Computed values

formula & symmetry & method & remark & Pugh ratio (K/G) & v$_{l}$ [km/s] & S-wave velocity V$_{S}$ [km/s] & Debye velocity [km/s] & Debye temperature T$_{D}$ [K] & κ$_{ph}$,min [W/(m·K)] \\
\hline
LaCu6Zn6 & Immm & r2SCAN & metallic, and in good metals electrons carry most of the heat & 4.15 & 4.22 & 1.80 & 2.03 & 249 & 0.73 \\
BVO (BiVO$_{4}$) & Cmcm, #63 & r2SCAN & - & 2.15 & 4.20 & 2.25 & 2.51 & 297 & 0.76 \\
PtLa & Pnma, #62 & r2SCAN & metallic, and in good metals electrons carry most of the heat & 3.84 & 3.32 & 1.46 & 1.65 & 167 & 0.40 \\
Sn$_{4}$In$_{2}$Sr$_{3}$ & C2/m, #12 & r2SCAN & metallic, and in good metals electrons carry most of the heat & 1.96 & 3.38 & 1.86 & 2.08 & 195 & 0.39 \\
MgBaO$_{2}$ & Cmcm, #63 & r2SCAN & - & 2.08 & 5.50 & 2.98 & 3.32 & 395 & 1.0 \\
LaBaSe$_{2}$F & P4/nmm, #129 & r²SCAN+rVV10 & - & 4.14 & 3.53 & 1.51 & 1.71 & 167 & 0.39 \\
VFeAsO$_{6}$ & P4$_{2}$nm, #102 & r²SCAN+U & - & 1.90 & 8.80 & 4.90 & 5.45 & 760 & 2.3 \\
C$_{18}$H$_{12}$O$_{14}$Y$_{2}$ & P-1, #2 & r²SCAN+rVV10 & - & 2.55 & 4.91 & 2.49 & 2.79 & 378 & 1.1 \\
cobalt pyrophosphate (Co$_{2}$P$_{2}$O$_{7}$) & P2$_{1}$/c, #14 & r²SCAN+U & - & 2.17 & 6.90 & 3.69 & 4.12 & 555 & 1.6 \\
BiAg$_{2}$SrSb & P4/nmm, #129 & r²SCAN+rVV10 & metallic, and in good metals electrons carry most of the heat & 3.00 & 3.25 & 1.56 & 1.76 & 175 & 0.40 \\
Co$_{5}$Mg$_{2}$SiB$_{2}$ & P4/mbm, #127 & r2SCAN & metallic, and in good metals electrons carry most of the heat & 1.57 & 7.75 & 4.55 & 5.04 & 693 & 2.0 \\
Ga$_{2}$Co$_{3}$Fe & P-3m1, #164 & r2SCAN & metallic, and in good metals electrons carry most of the heat & 1.84 & 6.04 & 3.39 & 3.77 & 497 & 1.4 \\
Ru$_{2}$CaBaGe$_{2}$ & P4mm, #99 & r2SCAN & metallic, and in good metals electrons carry most of the heat & 1.48 & 3.67 & 2.19 & 2.42 & 252 & 0.54 \\
LaPaN2Te & I4mm & r2SCAN & - & 2.17 & 4.11 & 2.19 & 2.45 & 264 & 0.62 \\
C$_{34}$H$_{18}$O$_{20}$Sr$_{5}$ & P-1, #2 & r²SCAN+rVV10 & - & 1.80 & 4.27 & 2.41 & 2.69 & 360 & 1.0 \\
BaZnBiAs & I4/mmm & r²SCAN+rVV10 & metallic, and in good metals electrons carry most of the heat & 1.62 & 3.44 & 2.00 & 2.22 & 217 & 0.45 \\
In$_{3}$Sr$_{7}$O$_{2}$ & Cmmm, #65 & r2SCAN & metallic, and in good metals electrons carry most of the heat & 1.46 & 4.00 & 2.39 & 2.65 & 258 & 0.52 \\
ScBi$_{2}$SrO$_{6}$ & R3, #146 & r2SCAN & - & 3.64 & 4.63 & 2.08 & 2.34 & 282 & 0.80 \\
arsenic trifluoride (AsF$_{3}$) & Pna2$_{1}$, #33 & r²SCAN+rVV10 & - & 2.26 & 2.61 & 1.37 & 1.54 & 186 & 0.49 \\
Au$_{2}$Ag$_{5}$Pd & Cm, #8 & r2SCAN & metallic, and in good metals electrons carry most of the heat & 3.63 & 3.65 & 1.64 & 1.85 & 214 & 0.58 \\
Ni$_{9}$NbGe$_{2}$ & P4/mmm, #123 & r2SCAN & metallic, and in good metals electrons carry most of the heat & 2.25 & 6.10 & 3.22 & 3.60 & 476 & 1.4 \\
CaBa$_{2}$O$_{2}$F$_{2}$ & I4/mmm, #139 & r2SCAN & - & 2.31 & 4.74 & 2.48 & 2.78 & 311 & 0.76 \\
Sr3TaO6 & P21/c & r2SCAN & - & 2.31 & 5.33 & 2.79 & 3.12 & 375 & 0.99 \\
NbTiLaO$_{6}$ & C2, #5 & r2SCAN & - & 2.32 & 6.17 & 3.23 & 3.61 & 455 & 1.3 \\